First-principles data

ε-FeSi (space group P213), substitutional vanadium impurity at the Fe site, 1 of 16 replaced | DFT (PBEsol) | net spin magnetisation per cell: 2.998 Bohr magnetons | max. atomic spin moment m_s: 0.425 Bohr magnetons